optB86b-vdW predicts that an antiparallel bilayer of CdI2-type ZnCl2 on H-MoTe2 in AbA BaC stacking (bottom-up stacking notation, uppercase anions, strained into a commensurate 1×1 cell) (remark: not checked against measurements; sensitive to the choice of valence shells) has an interlayer spacing between the facing atomic planes of 3.371 Å.